With r2SCAN, we obtain for an O atom (bonded to 4 In; 3.74 Å from the defect) at an O vacancy holding one H (charge +1; as H on metal; the missing O was bonded to 1 In, 1 Ga and 1 Zn; nearest metals Ga at 1.8 Å, Zn at 2.0 Å, In at 2.2 Å, In at 3.3 Å and In at 3.7 Å) in amorphous mixed oxide of indium, gallium and zinc in the atomic proportions 10:1:1 (remark: such values missed their lab check; a learned potential made the glass; the structure isn't a minimum in HSE06) a ¹⁷O quadrupolar coupling constant C_Q of 2.57 MHz and a ηQ of 0.67.
Calculations on splitting of SiH2OC(CH3)(CHC(CH3)(O))* on Ru(10-11) into co-product adsorbates acetylacetonate (acac*) and SiH2* (acac: acetylacetonate) with optB88-vdW//rev-vdW-DF2 (remark: the same calculation in rev-vdW-DF2 missed its lab check; the barrier may be too low, as DFT didn't follow the whole path) yield an Ea from the adsorbed reactant of 0.11 eV.
Calculations on S on Si's site next to interstitial H in diamond cubic Si (Fd-3m) (in its lowest form at each charge) with HSE06 yield a lowest principal value of the force dipole tensor at defect charge q = 0 (positive when it dilates the crystal) of 1.8 eV, an intermediate eigenvalue of the elastic dipole tensor in charge state 0 (positive for lattice expansion) of 1.8 eV and a highest principal component of the elastic dipole tensor, P_max (charge state 0, positive for expansion of the host) of 3.6 eV.
With optB88-vdW on rev-vdW-DF2 geometries, we obtain for an ordered monolayer of the phosphonic acid C10H6F17O3P (R-PO(OH)2 → RPO3H* + ½ H2, R = 1H,1H,2H,2H-perfluorodecyl) on bare Rh(111) (2.3 molecules per nm², 1 per cell) (remark: this kind of calculation missed its lab check; such changes were mostly too negative; noisy by about 0.05 eV) a change in work function after coating (Δφ) of -0.50 eV.